DFT results

We ran DFT-PBEsol on SnSi₂O₆ [#21] (P2 order with 33% unlike pairs) (remark: doubtful: a label or description may not fit the structure that was computed) and found that its energy relative to the C222 order with 67% unlike pairs is 17.64 meV/atom.